DFT results

[r2SCAN+U] Fe₂SrBa₂O₆ in I4/mmm: electron density of states mass = 1.3 m_e, effective density of conduction states at 300 K = 3.8e+19 per cm³, distance to the next conduction band of its spin = 0.29 eV, hole mass = 1.3 m_e, hole density of states mass = 6.2 m_e, effective density of valence states at 300 K = 3.9e+20 per cm³
[r2SCAN+rVV10] PtN₄H₆O₄ in C2/m: electron density of states mass = 2.6 m_e, effective density of conduction states at 300 K = 1.1e+20 per cm³, distance to the next conduction band = 1.16 eV, hole mass = 3.4 m_e, hole density of states mass = 5.1 m_e, effective density of valence states at 300 K = 2.8e+20 per cm³
[r²SCAN] PdAuF5 in C2/c: electron density of states mass = 2.7 m_e, effective density of conduction states at 300 K = 1.1e+20 per cm³, distance to the next conduction band of its spin = 0.20 eV, hole mass = 3.9 m_e, hole density of states mass = 3.2 m_e, effective density of valence states at 300 K = 1.5e+20 per cm³
[r²SCAN] Li3Pb2PaS6 in C2/m: electron density of states mass = 14 m_e, effective density of conduction states at 300 K = 1.4e+21 per cm³, distance to the next conduction band = 0.14 eV, hole mass = 0.51 m_e, hole density of states mass = 0.60 m_e, effective density of valence states at 300 K = 1.2e+19 per cm³
[r2SCAN+rVV10] delta-PbCsI₃: electron density of states mass = 1.7 m_e, effective density of conduction states at 300 K = 5.5e+19 per cm³, distance to the next conduction band = 0.00 eV, hole mass = 1.5 m_e, hole density of states mass = 2.4 m_e, effective density of valence states at 300 K = 9.3e+19 per cm³
[r2SCAN+rVV10] Na₃AsBr₆ in P2₁/c: electron density of states mass = 1.6 m_e, effective density of conduction states at 300 K = 5.1e+19 per cm³, distance to the next conduction band = 0.02 eV, hole mass = 3.7 m_e, hole density of states mass = 8.0 m_e, effective density of valence states at 300 K = 5.7e+20 per cm³
[r2SCAN+U] HfFeLi₄O₆ in C2: electron density of states mass = 4.8 m_e, effective density of conduction states at 300 K = 2.6e+20 per cm³, distance to the next conduction band of its spin = 1.47 eV, hole mass = 2.5 m_e, hole density of states mass = 3.9 m_e, effective density of valence states at 300 K = 2e+20 per cm³
[r²SCAN] ScF₃ in Pm3̄m: electron density of states mass = 7.5 m_e, effective density of conduction states at 300 K = 5.1e+20 per cm³, distance to the next conduction band = 0.00 eV, hole mass = 4.1 m_e, hole density of states mass = 17 m_e, effective density of valence states at 300 K = 1.8e+21 per cm³
[r²SCAN] Cd₂YSbO₆ in R3: electron density of states mass = 0.31 m_e, effective density of conduction states at 300 K = 4.3e+18 per cm³, distance to the next conduction band = 3.08 eV, hole mass = 3.9 m_e, hole density of states mass = 6.2 m_e, effective density of valence states at 300 K = 3.8e+20 per cm³
[r²SCAN] Gd3Y5O12 in P1: electron density of states mass = 0.47 m_e, effective density of conduction states at 300 K = 8e+18 per cm³, distance to the next conduction band of its spin = 0.40 eV, distance to the conduction bottom of the other spin = 0.03 eV, hole mass = 6.6 m_e, hole density of states mass = 4.9 m_e
[r2SCAN+U] V₅Li₆O₁₂ in P1: electron density of states mass = 2.3 m_e, effective density of conduction states at 300 K = 8.9e+19 per cm³, distance to the next conduction band of its spin = 0.28 eV, distance to the conduction bottom of the other spin = 0.81 eV, hole mass = 6.5 m_e, hole density of states mass = 4.3 m_e
[r2SCAN+rVV10] ScCsBr₄ in C2/c: electron density of states mass = 9.7 m_e, effective density of conduction states at 300 K = 7.5e+20 per cm³, distance to the next conduction band = 0.00 eV, hole mass = 2.7 m_e, hole density of states mass = 5.5 m_e, effective density of valence states at 300 K = 3.2e+20 per cm³